{"formula": "NH2/Si(111)-(2×2) adatom/rest-atom reconstruction (bare)", "case": "0.65 intact molecules per nm²", "xc": "r2SCAN+rVV10", "remark": "the gap nearly closes, so it's sensitive to the cell and method", "surface distortion energy [eV]": 0.37, "deformation energy of the adsorbate [eV]": 0.04, "interaction energy of the deformed adsorbate and surface [eV]": -4.03, "change in nonlocal dispersion energy on adsorption [eV]": -0.08, "adsorption ΔZPE [eV]": 0.17, "ω_max of the adsorbate (harmonic) [cm^-1]": 3613}
{"formula": "Sn(NMe2)4 adsorbed on bare monoclinic HfO2(001)", "case": "0.95 intact molecules per nm²", "xc": "r2SCAN+rVV10", "remark": "the clean slab may have lower forms", "surface distortion energy [eV]": 1.20, "deformation energy of the adsorbate [eV]": 1.94, "interaction energy of the deformed adsorbate and surface [eV]": -7.56, "change in nonlocal dispersion energy on adsorption [eV]": -1.11}